Simulation summary

## Na3Sn (Fm-3m)
r²SCAN results
density: 2.82 g/cm³
signed distance to the hull of all other phases (positive above): 45 meV atom⁻¹
cohesive energy per atom: 1.81 eV/atom
DOS(EF): 0.66 per eV per atom

## orthorhombic YNbF6 (Imm2, orthorhombic)
r²SCAN results
density: 4.17 g/cm³
signed distance to the hull of all other phases (positive above): 97 meV atom⁻¹
cohesive energy per atom: 5.68 eV/atom

## tetragonal WTcO4 (I41md, tetragonal)
a test of r²SCAN's magnetic order (no splitting calculated) results
remark: not an altermagnet
average altermagnetic splitting ⟨ΔE⟩ from HSE06: 0.000 eV

## triclinic ScTeI7 (P-1, triclinic)
r²SCAN+rVV10 results
E_f: -0.7 eV/atom

## orthorhombic Ni2SiO4 (Imma, orthorhombic)
r²SCAN+U results
density: 5.21 g/cm³
measured: Ni2SiO4 (olivine, Pnma): density = 4.921 g/cm³ (from X-ray cell)

## monoclinic HgNiSe2 (P21/c, monoclinic)
r²SCAN+rVV10 results
E_f: -0.2 eV/atom

## B2 TiFe
r²SCAN results
bulk modulus K: 207 GPa

## tetragonal InOsO4 (I41md, tetragonal)
HSE results
E_f: -1.2 eV/atom

## tetragonal Ta2PtSn3 (I4/mmm, tetragonal)
r²SCAN results
volume per atom: 20 Å³/atom

## orthorhombic K2SiAs2 (Ibam, orthorhombic)
r²SCAN+rVV10 results
E_f: -0.6 eV/atom

## rhombohedral Zn5Fe2O8 (R3m, rhombohedral)
r²SCAN+U results
E(lowest collinear) − E(spin spiral): 8.7 meV per magnetic atom
spin rotation per unit length along the spiral propagation direction: 372 ° per nm
spin-spiral period: 10 angstrom
canting angle from collinear alignment of the spin spiral's closest spins that rotate relative to each other: 60 deg

## rhombohedral CdMnO3 (R-3c, rhombohedral), (10-14) surface
r²SCAN+U results
E_surf: 1.1 J m-2

## orthorhombic Pb2Fe2O5 (Pbcn, orthorhombic)
r²SCAN results
volume per atom: 19 Å³/atom

## trigonal ScMo2Re2C4 (P-3m1, trigonal)
r²SCAN results
density: 11.02 g/cm³
signed distance to the hull of all other phases (positive above): 26 meV atom⁻¹
cohesive energy per atom: 6.97 eV/atom
DOS(EF): 0.26 per eV per atom

## trigonal AuSnF3 (P3, trigonal)
r²SCAN+rVV10 results
volume per atom: 17 Å³/atom

## triclinic CaLaThB3N6 (P-1, triclinic)
HSE results
computed Eg (direct): 3.51 eV

## tetragonal La2NbO4 (P4/n, tetragonal)
r²SCAN results
net magnetic moment μ: 0.0 μB per atom

## monoclinic La5Ti3O12 (P21/c, monoclinic)
r²SCAN+U results
shear modulus of elasticity: 56 GPa
Young's modulus E: 149 GPa

## Ag4P3 (P1)
r²SCAN+rVV10 results
net magnetic moment μ: 0.0 μB per atom

## trigonal ScMgNi5 (P3m1, trigonal)
r²SCAN results
E_f: -0.3 eV/atom

## Zn3SnSe5 (C2221), compare: mixture
BEEF-vdW results
E_f (BEEF-vdW): -0.587 eV/atom
BEEF-vdW ensemble standard deviation of the formation energy: 0.049 eV/atom
spread in the energy relative to the mixture of competing phases: 22 meV atom⁻¹
fraction of the ensemble in which it is lower in energy than the mixture of competing phases: 40 %

## MnPdBe (P4/mmm)
r²SCAN results
bulk modulus K: 130 GPa

## Rb2GeF6 (P4/mmm)
r²SCAN results
net magnetic moment μ: 0.0 μB per atom

## hexagonal MnFeC (P63mc, hexagonal), (10-10) surface, ISPIN = 1
GGA-PBEsol results
E_surf: 3.4 J m-2